| Crystal | Symmetry | System | Functional | E_form [eV] |
|---|---|---|---|---|
| wurtzite boron monoarsenide | P63mc | neutral B-on-As antisite (B(As)), 36-atom simulation cell, As-rich chemical potentials | MACE-MPA-0+D3(BJ) (machine-learned potential) | 1.93 |
| aurostibite (gold diantimonide) | - | neutral Sb vacancy (V(Sb)), 24-atom simulation cell, Au-rich chemical potentials | PET-OMat-S (machine-learned potential) | 0.83 |